compound, space group, case, method, remark, result
GaAs, F-43m, "As vacancy at the As core of the perfect 60° dislocation, Burgers vector 1/2⟨110⟩, line along ⟨110⟩, glide plane (111), core structure: glide set, with a 5/7 ring and a single period, one defect per 16.0 Å of line", DFT-r2SCAN, not checked against measurements, (+1/-1) transition level above the bulk valence band maximum for the defect in bulk material 0.57 eV; (-1/-3) transition level above the bulk valence band maximum for the defect in bulk material 0.81 eV
AlP, F-43m, "Cu on Al's site at the P core of the 30° Shockley partial, Burgers vector 1/6⟨112⟩, line along ⟨110⟩, glide plane (111), core structure: glide set, with its core atoms paired along the line, one defect per 15.5 Å of line", DFT-r2SCAN, not checked against measurements, (+1/0) transition level above the bulk valence band maximum for the defect in bulk material 0.10 eV; (0/-1) transition level above the bulk valence band maximum for the defect in bulk material 0.54 eV; (-1/-2) transition level above the bulk valence band maximum for the defect in bulk material 1.17 eV
cubic SiC (silicon carbide), "F4̄3m, #216", "B_Si at the C core of the 90° Shockley partial dislocation, Burgers vector 1/6⟨112⟩, line along ⟨110⟩, glide plane (111), core structure: glide set, with the double-period reconstruction, one defect per 12.3 Å of line", DFT-r2SCAN, not checked against measurements, "+1/0 charge-state transition energy at the dislocation core, referenced to the bulk valence band edge 0.56 eV; 0/-1 charge-state transition energy at the dislocation core, referenced to the bulk valence band edge 1.04 eV; (+1/0) transition level above the bulk valence band maximum for the defect in bulk material 0.01 eV; (0/-1) transition level above the bulk valence band maximum for the defect in bulk material 0.13 eV"
GaN, P63mc, "Li on Ga's site at the perfect basal screw dislocation, Burgers vector 1/3⟨11-20⟩, line along ⟨11-20⟩, core structure: shuffle set, in the middle of a six-membered ring, one defect per 12.7 Å of line", DFT-r2SCAN, not checked against measurements, "0/-1 charge-state transition energy at the dislocation core, referenced to the bulk valence band edge 0.51 eV; -1/-2 charge-state transition energy at the dislocation core, referenced to the bulk valence band edge 1.10 eV; (0/-1) transition level above the bulk valence band maximum for the defect in bulk material 0.25 eV; (-1/-2) transition level above the bulk valence band maximum for the defect in bulk material 0.72 eV"
InP, F-43m, "Mn on In's site at the In core of the Lomer edge dislocation, Burgers vector 1/2⟨110⟩, line along ⟨110⟩, glide plane (001), core structure: 5/7 ring, one defect per 16.7 Å of line", DFT-r2SCAN, not checked against measurements; the crystal between the cell's cores is strongly sheared, (0/-1) transition level above the bulk valence band maximum for the defect in bulk material 0.17 eV
cubic BAs (boron arsenide), "F4̄3m, #216", "O_As at the B core of the 90° Shockley partial dislocation, Burgers vector 1/6⟨112⟩, line along ⟨110⟩, glide plane (111), core structure: glide set, with the double-period reconstruction, one defect per 13.5 Å of line", DFT-r2SCAN, not checked against measurements, (+1/0) transition level above the bulk valence band maximum for the defect in bulk material 0.07 eV; (0/-1) transition level above the bulk valence band maximum for the defect in bulk material 0.67 eV
AlAs, F-43m, "Mg on Al's site at the Al core of the 30° Shockley partial, Burgers vector 1/6⟨112⟩, line along ⟨110⟩, glide plane (111), core structure: glide set, with its core atoms paired along the line, one defect per 16.1 Å of line", DFT-r2SCAN, "not checked against measurements; includes the potential of a charged line, which depends on the cell", "+1/-1 charge-state transition energy at the dislocation core, referenced to the bulk valence band edge 1.09 eV"